{"formula": "O migration in bulk fcc Rh", "xc": "DFT-r2SCAN", "remark": "this method missed its lab check", "migration barrier of the interstitial O [eV]": 1.53}
{"formula": "O diffusion along the coincidence interface of Rh(111) with Ta-terminated WC-type TaN(0001)", "case": "matched at 16:13 surface cells, rotated by 13.9°, TaN strained by 1.5% and 1.5%", "xc": "DFT-PBEsol", "remark": "the same calculation in r2SCAN missed its lab check; an idealized interface", "barrier to interstitial diffusion of O along [-101] [eV]": 2.32, "barrier to interstitial diffusion of O along [1-21] [eV]": 2.32}
{"formula": "O diffusion along the Σ3 (112)[1-10] symmetric tilt grain boundary in bcc Mo", "xc": "DFT-PBEsol", "remark": "the same calculation in r2SCAN missed its lab check", "barrier to interstitial diffusion of O along [1-10] [eV]": 0.98, "barrier to interstitial diffusion of O along [11-1] [eV]": 1.27}